First-principles data

r²SCAN gives the strontium palladium nitride SrPdN in P42/mmc a closest Pd–N contact distance of 1.93 Å and a closest Sr–N contact distance of 2.69 Å. r²SCAN predicts that intermetallic ScPdPtCu in I-4m2 has a closest Pd–Cu contact distance of 2.74 Å, a closest Sc–Pd contact distance of 2.74 Å and a closest Sc–Pt contact distance of 2.74 Å. r2SCAN+U gives AgCrF6 in P-1 a closest Cr–F contact distance of 1.78 Å and a closest Ag–F contact distance of 2.10 Å. r²SCAN gives intermetallic La3MgAl8 in R3m an Al–Al nearest-neighbor distance of 2.82 Å, a closest La–Al contact distance of 3.28 Å and a closest Mg–Al contact distance of 3.30 Å. r²SCAN gives the francium rubidium americium fluoride Fr2RbAmF6 in R-3m a closest Am–F contact distance of 2.27 Å, a closest Rb–F contact distance of 2.69 Å and a closest Fr–F contact distance of 3.23 Å. r²SCAN predicts that intermetallic Mg2Ni2AuZn5 in P4/mbm has a closest Ni–Zn contact distance of 2.40 Å, a closest Mg–Ni contact distance of 2.57 Å and a closest Au–Zn contact distance of 2.72 Å. r²SCAN gives intermetallic Mo3Mn in Pm-3n a Mo–Mo nearest-neighbor distance of 2.47 Å and a closest Mo–Mn contact distance of 2.76 Å. r²SCAN predicts that intermetallic Co4Ni15Pt in P4/mmm has a closest Co–Ni contact distance of 2.44 Å, a Ni–Ni nearest-neighbor distance of 2.44 Å and a closest Ni–Pt contact distance of 2.52 Å. r²SCAN gives intermetallic Nb3Mo4 in R-3 a Mo–Mo nearest-neighbor distance of 2.76 Å and a closest Nb–Mo contact distance of 2.77 Å. r2SCAN+rVV10 predicts that Pu2PCl2 in R-3m has a closest Pu–P contact distance of 2.84 Å and a closest Pu–Cl contact distance of 2.85 Å. r2SCAN+rVV10 predicts that CuBr2·4H2O in P21/c has a closest O–H contact distance of 0.98 Å, a closest Cu–O contact distance of 1.96 Å and a closest H–Br contact distance of 2.39 Å. r²SCAN predicts that the potassium thallium scandium fluoride K2TlScF6 in R-3 has a closest Sc–F contact distance of 2.02 Å, a closest K–F contact distance of 2.62 Å and a closest Tl–F contact distance of 2.72 Å. r2SCAN+rVV10 predicts that the rubidium gold niobium sulfide Rb2AuNbS4 in Fddd has a closest Nb–S contact distance of 2.31 Å, a closest Au–S contact distance of 2.49 Å and a closest Rb–S contact distance of 3.40 Å. r²SCAN predicts that Rh2PtSb in P4/mmm has a closest Rh–Pt contact distance of 2.79 Å and a closest Rh–Sb contact distance of 2.79 Å. r²SCAN predicts that intermetallic YIr3Zn2 in P6/mmm has a closest Ir–Zn contact distance of 2.53 Å and a closest Y–Zn contact distance of 3.11 Å. r2SCAN+rVV10 gives C9H14O3 in P-1 a closest H–O contact distance of 0.98 Å, a closest C–H contact distance of 1.08 Å and a closest C–O contact distance of 1.37 Å. r²SCAN predicts that potassium hexafluorotantalate in Fm-3m has a closest Ta–F contact distance of 1.91 Å and a closest K–F contact distance of 2.64 Å. r2SCAN+rVV10 gives the terbium osmium bromide Tb4OsBr4 in C2/c a closest Tb–Os contact distance of 2.89 Å and a closest Tb–Br contact distance of 2.94 Å. r²SCAN predicts that La4Co2Zn3 in P2/m has a Co–Co nearest-neighbor distance of 2.40 Å, a Zn–Zn nearest-neighbor distance of 2.77 Å, a closest Co–Zn contact distance of 2.84 Å and a closest La–Co contact distance of 2.85 Å. r²SCAN predicts that Tc3Pd in P63/mmc has a Tc–Tc nearest-neighbor distance of 2.60 Å and a closest Tc–Pd contact distance of 2.75 Å. r²SCAN gives intermetallic Ti2Ta3W2 in C2/m a W–W nearest-neighbor distance of 2.73 Å, a closest Ti–W contact distance of 2.75 Å and a closest Ta–W contact distance of 2.76 Å. r²SCAN gives intermetallic VWNiIr in Pmmm a closest Ni–Ir contact distance of 2.63 Å and a closest V–W contact distance of 2.63 Å. r²SCAN gives FeSi64 in P-43m a Si–Si nearest-neighbor distance of 2.35 Å and a closest Fe–Si contact distance of 2.39 Å. r²SCAN gives intermetallic La6CoAg2 in P21/c a closest La–Co contact distance of 2.66 Å and a closest La–Ag contact distance of 3.13 Å. r²SCAN predicts that antiferroelectric lead magnesium tungstate has a closest W–O contact distance of 1.81 Å, a closest Mg–O contact distance of 2.07 Å and a closest Pb–O contact distance of 2.41 Å. r²SCAN predicts that the tantalum molybdenum gallium carbide TaMoGaC in P-6m2 has a closest Mo–C contact distance of 2.11 Å, a closest Ta–C contact distance of 2.17 Å, a closest Mo–Ga contact distance of 2.76 Å and a closest Ta–Ga contact distance of 2.80 Å. r²SCAN predicts that intermetallic Y3ZrCo8 in R3m has a Co–Co nearest-neighbor distance of 2.47 Å, a closest Y–Co contact distance of 2.90 Å and a closest Zr–Co contact distance of 2.90 Å. r2SCAN+rVV10 gives CuSnOS in P4/nmm a closest Sn–O contact distance of 2.16 Å and a closest Cu–S contact distance of 2.30 Å. r2SCAN+rVV10 predicts that the uranium tin sulfide USnS4 in C2/m has a closest U–S contact distance of 2.47 Å and a closest Sn–S contact distance of 2.80 Å. r²SCAN predicts that the manganese iron germanide Mn2FeGe5 in P-4n2 has a closest Mn–Ge contact distance of 2.40 Å and a closest Fe–Ge contact distance of 2.41 Å. r²SCAN predicts that CoPd9Au2 in P4/mmm has a closest Co–Pd contact distance of 2.70 Å, a Pd–Pd nearest-neighbor distance of 2.70 Å and a closest Pd–Au contact distance of 2.78 Å. r²SCAN gives Ca4PdAu2 in R-3m a closest Ca–Au contact distance of 3.07 Å and a closest Ca–Pd contact distance of 3.07 Å.